Calculations on an O atom (bonded to 1 In, 2 Ga and 1 Zn; 2.80 Å from the defect) at an O vacancy holding two H (charge +2; as one H on metal and a hydroxyl; the missing O was bonded to 1 Ga and 3 Zn; nearest metals Ga at 1.7 Å, Zn at 2.1 Å, Zn at 2.2 Å, Zn at 2.7 Å and Ga at 3.0 Å) in amorphous In-Ga-Zn oxide (In:Ga:Zn = 1:3:2) with r²SCAN (remark: not checked against measurements; a learned potential made the glass; includes a lasting rearrangement of the glass; without the cell's charged background, about 0.2 eV higher per unit of positive charge; with the core hole its sign may differ) yield an initial-state O 1s binding-energy shift (relative to its element's mean in the defect-free film) of 0.00 eV and an initial-state O 1s binding-energy shift (relative to the same atom without the defect) of -0.11 eV.